First-principles data

compound & symmetry & functional & result \\
\hline
monoclinic CsRaPSe4 & No. 11 & r2SCAN+rVV10 & field gradient Vzz (P) 1.45 ×10²¹ V/m²; field gradient's asymmetry (P) 0.11 \\
tetragonal RbNaTcO4 & No. 82 & r2SCAN & electron mass (in the ab plane) 4.3 m_e; electron mass (along c) 4.3 m_e \\